Calculated properties

compound	symmetry	system	functional	remark	electron affinity (EA) [eV]
Na2Li2PbSb2	-	slab model of the (10-11) surface, around 8 Å in thickness, indices relative to the ordered structure's axes, outermost Li exchanged for Cu	HSEsol	-	3.5
MgAg2GeS4(100) surface	No. 82	5.6 Å thin film	PBEsol	-	4.1
double perovskite La2NiRuO6(010) surface	-	8.5 Å thin film	r2SCAN	-	4.0
2H-CdI2	-	2D form, 3 ML	rev-vdW-DF2	-	4.2
Mg2Ga2S2Se3	P-3m1	sheet, 1 layer	r2SCAN+rVV10	-	3.8
W2S3Te	P2/m	sheet, 2 layers	rVV10	-	4.6
In2Ga2N3As	R3m	(11-20) surface, 7.1 Å film	r2SCAN+D3(BJ)-ATM	-	4.5
Cu2AlBS4(100) surface	No. 82	10.1 Å thin film	MS1	-	4.5
alpha-OsP4(010) surface	-	9.3 Å thin film	MVS	-	5.1
CuAlSeTe	Cc	(010) surface, 16.3 Å film	HISS	-	3.7
Fr2HgF2Cl2(100) surface	No. 139	9.9 Å thin film	PBEsol	-	3.1
MoSSe	-	2D form	HSE06	doubtful	4.4
HfZr2TiS8	No. 6	2D form, number of layers: 1	optB88-vdW	-	5.9
MoTlOI4	C2	sheet, 3 layers	r2SCAN+rVV10	not the ground state	5.2
La2NiZnO6(11-20) surface	No. 148	5.5 Å thin film	HSE06	-	5.6
CeTi2O6(11-20) surface	No. 162	10.1 Å thin film	r2SCAN+rVV10	-	5.4